Calculations on parallel-stacked bilayer InSe in the AbbA BccB configuration (under a vertical pressure of 0.5 GPa, sites lettered from the bottom, anions in capitals) with HSE06 on r²SCAN+rVV10 geometries (remark: not checked against measurements) yield a ΔV (electrostatic potential averaged over atomic sites, top layer − bottom layer) of -0.7 mV. Calculations on untwisted double-layer MoS2 with staggered AbA BcB stacking order (sites lettered from the bottom, anions in capitals) with r²SCAN+rVV10 (remark: not checked against measurements) yield a ΔV (electrostatic potential averaged over atomic sites, top layer − bottom layer) of -53.0 mV and a bottom-to-top interlayer electron transfer Δn of 1.70 ×10¹² cm⁻². Calculations on a 180°-twisted PtS2 bilayer with AbC AcB stacking (sites lettered from the bottom, anions in capitals) with rev-vdW-DF2 with spin-orbit coupling (remark: not checked against measurements) yield a ΔV (electrostatic potential averaged over atomic sites, top layer − bottom layer) of 100.4 mV. Calculations on a 180°-twisted SnS2 bilayer with AbC AcB stacking (under a vertical pressure of 8 GPa, sites lettered from the bottom, anions in capitals) with HSE06 on r²SCAN+rVV10 geometries (remark: not checked against measurements) yield a ΔV (electrostatic potential averaged over atomic sites, top layer − bottom layer) of 68.9 mV. Calculations on a 180°-twisted ZrSe2 bilayer with AbC AcB stacking (at -2% biaxial strain, sites lettered from the bottom, anions in capitals) with rev-vdW-DF2 with spin-orbit coupling (remark: not checked against measurements; rough, as the gap is nearly or fully closed) yield a ΔV (electrostatic potential averaged over atomic sites, top layer − bottom layer) of 7.4 mV. Calculations on a 180°-twisted HfSe2 bilayer with AbC AcB stacking (under a vertical pressure of 2 GPa, sites lettered from the bottom, anions in capitals) with rev-vdW-DF2 with spin-orbit coupling (remark: not checked against measurements) yield a ΔV (electrostatic potential averaged over atomic sites, top layer − bottom layer) of 80.2 mV. Calculations on the AcBbA BcCaB structure of bilayer α-In2Se3 with octahedral sides out and tetrahedral sides in (sites lettered from the bottom, anions in capitals) with HSE06 on r²SCAN+rVV10 geometries (remark: not checked against measurements; a layer's own planes slip at some shifts, so it may keep its form only by symmetry) yield a ΔV (electrostatic potential averaged over atomic sites, top layer − bottom layer) of 0.8 mV. With HSE06 on r²SCAN+rVV10 geometries, we obtain for 3R-type bilayer BN with stacking sequence Ab-Bc (under a vertical pressure of 1 GPa, sites lettered from the bottom, anions in capitals) (remark: not checked against measurements) a ΔV (electrostatic potential averaged over atomic sites, top layer − bottom layer) of 132.7 mV. With rev-vdW-DF2 with spin-orbit coupling, we obtain for a 180°-twisted SnSe2 bilayer with AbC AcB stacking (at +4% biaxial strain, sites lettered from the bottom, anions in capitals) (remark: not checked against measurements) a ΔV (electrostatic potential averaged over atomic sites, top layer − bottom layer) of 50.0 mV.